When Zr-site vanadium in ordered Hf0.5Zr0.5Mo2 (space group F-43m) (site fraction 1/4) is calculated with PET-OMAD-S (machine-learned potential), the substitutional energy is 1.51 eV.
When O-site N (site 1 of 8) in ordered Hf0.5Zr0.25Ti0.25O2 (space group Pm) (site fraction 1/16) is calculated with DFT-PBE, the substitutional energy is 5.59 eV.
We ran DFT-PBEsol on Bi substituting for Mo in TiNb2MoN4 (space group P-6m2) (1 in 4) (remark: doubtful: it includes the strain energy of another functional's geometry) and found that its substitutional energy is 7.04 eV.
We ran DFT (r2SCAN) on Mo-site Pb in ordered W0.5Mo0.5Ge0.5Si1.5 (space group P4mm) (site fraction 1/4) and found that its substitutional energy is 8.03 eV.
We ran vdW-DF-cx on W-site Cr in S4VW (space group P-6m2) (site fraction 1/4) (remark: doubtful: it includes the strain energy of another functional's geometry) and found that its substitutional energy is 0.56 eV.
When Ni substituting for Ru (site 2 of 2) in NbRu3 (space group P4/mmm) (under -1.6% of biaxial strain in the (001) plane, 1 in 24) is calculated with DFT-PBEsol, the substitutional energy is -0.35 eV.
We ran DFT-PBE on Pd-site Au in PdPt5Si3 (space group C2) (site fraction 1/4) and found that its substitutional energy is 1.25 eV.
We ran DFT (r2SCAN) on O-site N (site 1 of 4) in ordered YTa0.5Nb0.5O4 (space group C2) (site fraction 1/16) and found that its substitutional energy is 5.38 eV.
We ran SevenNet-l3i5 (machine-learned potential) on Se substituting for I in Cs2FI (space group P4/mbm) (1 in 8) and found that its substitutional energy is 2.11 eV.
We ran DFT-PBE on Al-site Cd in ordered AlSb0.5As0.25P0.25 (space group P-42m) (site fraction 1/16) (remark: doubtful) and found that its substitutional energy is 0.88 eV.
When Cd-site In in wurtzite CdS (site fraction 1/18) is calculated with PET-OMat-S (machine-learned potential), the substitutional energy is 0.42 eV.
We ran MACE-MPA-0 (machine-learned potential) on Nb-site Ta (site 2 of 2) in ordered NbW0.5Mo0.5S4 (space group Pmm2) (site fraction 1/4) (remark: doubtful: it includes the strain energy of another functional's geometry) and found that its substitutional energy is -0.17 eV.
We ran DFT (LDA) on Mo-site Sb in ordered W0.5Mo0.5S2 (space group P-6m2) (biaxial ε_∥ = +2% on (0001), doping level 1/4) (remark: doubtful: it includes the strain energy of another functional's geometry) and found that its substitutional energy is 5.17 eV.
When Si-site Sb (site 2 of 2) in ordered Sn0.25Si0.75O2 (space group P2/m) (site fraction 1/12) is calculated with DFT (LDA), the substitutional energy is 7.09 eV.
When Zn-site Ni in ordered Mg0.5Zn0.5O (space group P3m1) (site fraction 1/9) is calculated with DFT-PBEsol, the substitutional energy is 2.56 eV.
We ran DFT-PBEsol on O substituting for N (next to 4 Nb and 2 Ta) in Ta2NbN3 (space group Amm2) (1 in 15) and found that its substitutional energy is -0.68 eV.
We ran DFT-PBEsol on Cd-site Ag (next to 4 Se) in ordered CdSe0.8Te0.2 (space group Cm) (site fraction 1/15) and found that its substitutional energy is 1.60 eV.
When Ge substituting for Ga in wurtzite GaAs (space group P63mc) (1 in 24) is calculated with DFT (LDA) (remark: doubtful), the substitutional energy is 1.22 eV.
When Ta substituting for Sn in MoSnS4 (space group P-6m2) (1 in 4) is calculated with DFT (LDA), the substitutional energy is -2.91 eV.
When W-site Sb (site 2 of 4) in ordered WSe0.25Te1.75 (space group P3m1) (site fraction 1/12) is calculated with SevenNet-0 (machine-learned potential) (remark: doubtful: it includes the strain energy of another functional's geometry), the substitutional energy is 1.11 eV.
We ran optB88-vdW on Te-site Cl in HfTe2 (space group P-3m1) (site fraction 1/18) (remark: doubtful: it includes the strain energy of another functional's geometry) and found that its substitutional energy is -1.28 eV.
We ran DFT (r2SCAN) on a B substitutional in BC8 C (site fraction 1/32) and found that its substitutional energy is 1.46 eV.
We ran MS2 on an Al substitutional in BC8 Si (site fraction 1/32) (remark: doubtful: it includes the strain energy of another functional's geometry) and found that its substitutional energy is 0.59 eV.
When Bi-site Sb (site 6 of 6) in ordered Ga0.5Al0.5Bi (space group P1) (site fraction 1/12) is calculated with DFT-PBE, the substitutional energy is -0.41 eV.
We ran PET-OMAD-S+D3(BJ) (machine-learned potential) on Se-site P (next to 3 Sn) in Se8Sn3Zr (space group P-3m1) (site fraction 1/24) and found that its substitutional energy is 1.47 eV.
We ran DFT (LDA) on Al-site Si in AlCuSe2 (space group Amm2) (site fraction 1/9) and found that its substitutional energy is 1.44 eV.
When Sb-site Sn in La3SbSi3 (space group P-6m2) (site fraction 1/4) is calculated with DFT (r2SCAN) (remark: doubtful: it includes the strain energy of another functional's geometry), the substitutional energy is 0.24 eV.
We ran DFT-PBE on Si-site Ga (site 3 of 3) in ordered Sn0.25Ge0.125Si0.625 (space group Cmm2) (site fraction 1/20) (remark: doubtful: it includes the strain energy of another functional's geometry) and found that its substitutional energy is 0.03 eV.
We ran DFT (r2SCAN) on Ge-site Bi in ordered Si0.5Ge0.125Sn0.375 (space group Cm) (site fraction 1/4) (remark: doubtful: it includes the strain energy of another functional's geometry) and found that its substitutional energy is 1.04 eV.
We ran vdW-DF-cx on Ge-site Al (next to 1 Ge and 3 Si) in ordered Ge1.5Si1.5C (space group P3m1) (site fraction 1/12) (remark: doubtful: it includes the strain energy of another functional's geometry) and found that its substitutional energy is 0.37 eV.
We ran DFT-PBEsol on Sn-site In in Ge3Si2Sn (space group P3m1) (site fraction 1/4) (remark: doubtful) and found that its substitutional energy is 0.15 eV.
When Sn-site Mg in ordered Si0.5Ge0.25Sn0.25 (space group R3m) (site fraction 1/7) is calculated with DFT (LDA) (remark: doubtful: it includes the strain energy of another functional's geometry), the substitutional energy is 1.29 eV.